First-principles data

[DFT (LDA)] Sc2TaNbN4 in P3m1, No. 156, at 2.5 GPa: mean density of states in a window of roughly ±0.4 eV centred on E_F = 0.123 states/eV per atom
[DFT-PBE] Ni3CdGe4O8 in Pm, No. 6 (remark: not the ground state): mean density of states in a window of roughly ±0.4 eV centred on E_F = 0.311 states/eV per atom, degree of spin polarisation around E_F = -65.37 %, largest on-site spin moment = 1.490 μB